wurtzite BeO (P63mc), interstitial Cr, with the pure elements as reservoirs / DFT-HSE06 (remark: a lower state may be missing; a hybrid suits this metal reservoir poorly; not checked against measurements) / formation energy (charge -4, Fermi level at VBM): 44.66 eV
luzonite-type AlAs4Ga3, Sn at the As position, chemically ordered alloy, growth conditions giving the lowest formation energy, Δμ(Sn) = 0 eV, Δμ(As) = -0.9 eV with respect to elemental Sn and As / r2SCAN with HSE06 band edges (remark: not checked against measurements) / formation energy (charge +1, Fermi level at VBM): 1.29 eV / formation energy (charge 0, Fermi level at VBM): 1.40 eV / formation energy (charge -1, Fermi level at VBM): 1.83 eV / formation energy (E_F = E_g/2): 0.99 eV
MgSe4Zn3 (P-43m, #215), Cu interstitial, ordered phase of the alloy, optimal growth conditions for incorporation, Cu chemical potential 0 eV relative to its elemental reference / r2SCAN with HSE06 band edges (remark: a lower state may be missing; not checked against measurements) / formation energy (charge +1, Fermi level at VBM): -0.18 eV / formation energy (E_F = E_g/2): 1.14 eV
inverse spinel dizinc stannate (P4122, #91), Pd interstitial, optimal growth conditions for doping, Pd at 0 eV on a chemical-potential scale where the pure element is 0 / r2SCAN with HSE06 band edges (remark: a lower state may be missing; not checked against measurements) / formation energy (charge +2, Fermi level at VBM): -0.65 eV / formation energy (charge +1, Fermi level at VBM): 1.34 eV / formation energy (charge 0, Fermi level at VBM): 3.79 eV / formation energy (E_F = E_g/2): 2.63 eV
α-arsenic(III) telluride, Ti at the As position, 4i Wyckoff site, 6 Te neighbours, mean distance 2.87 Å, most favourable growth conditions, Δμ_Ti = -2.48 eV and Δμ_As = 0 eV relative to the elemental phases / r2SCAN+rVV10 with HSE06 band edges (remark: not converged with the cell's size; not checked against measurements) / formation energy (charge -1, Fermi level at VBM): 1.58 eV
2H-molybdenum(IV) selenide, vanadium at the Mo position, at the chemical-potential limit giving the lowest formation energy, Δμ(V) = -2.57 eV, Δμ(Mo) = -2.25 eV (elemental references) / r2SCAN+rVV10 with HSE06 band edges (remark: not converged with the cell's size; not checked against measurements) / formation energy (charge 0, Fermi level at VBM): 0.35 eV
AlInP2 (P-4m2, #115), Sb at the P position, at the chemical-potential limit giving the lowest formation energy, Δμ(Sb) = 0 eV, Δμ(P) = -0.26 eV (elemental references) / r2SCAN with HSE06 band edges (remark: not converged with the cell's size; not checked against measurements) / formation energy (charge +1, Fermi level at VBM): 0.69 eV
cubic strontium titanium oxide (Pm-3m, #221), Ag at the Ti position, at the chemical-potential limit giving the lowest formation energy, Δμ(Ag) = 0 eV, Δμ(Ti) = -8.87 eV (elemental references) / r2SCAN with HSE06 band edges (remark: not checked against measurements) / formation energy (charge +1, Fermi level at VBM): 1.83 eV / formation energy (charge 0, Fermi level at VBM): 2.99 eV / formation energy (charge -1, Fermi level at VBM): 4.22 eV / formation energy (charge -2, Fermi level at VBM): 6.08 eV / formation energy (charge -3, Fermi level at VBM): 8.48 eV / formation energy (E_F = E_g/2): 2.55 eV
1T-hafnium disulphide, Pd at the Hf position, at the chemical-potential limit giving the lowest formation energy, Δμ(Pd) = -0.79 eV, Δμ(Hf) = -5.1 eV (elemental references) / r2SCAN+rVV10 with HSE06 band edges (remark: a lower state may be missing; not checked against measurements) / formation energy (charge -1, Fermi level at VBM): 2.26 eV / formation energy (charge -2, Fermi level at VBM): 3.83 eV
tetragonal PbTiO3 (P4mm), Li on Pb's site, in the growth that favours it most, with chemical potentials relative to the elements of -3.05 eV for Li and -1.59 eV for Pb / r2SCAN with HSE06 band edges (remark: not checked against measurements) / formation energy (charge -1, Fermi level at VBM): 1.73 eV / formation energy (E_F = E_g/2): 0.20 eV
zircon-type hafnium orthosilicate, W interstitial, optimal growth conditions for doping, W at 0 eV on a chemical-potential scale where the pure element is 0 / r2SCAN with HSE06 band edges (remark: a lower state may be missing; an unsure finite-size correction; not checked against measurements) / formation energy (charge +4, Fermi level at VBM): -5.55 eV
HfZrO4 (P-1), Fe on Zr's site, an ordered alloy, in the growth that favours it most, with chemical potentials relative to the elements of -2.59 eV for Fe and -9.04 eV for Zr / r2SCAN with HSE06 band edges (remark: not converged with the cell's size; not checked against measurements) / formation energy (charge -3, Fermi level at VBM): 12.53 eV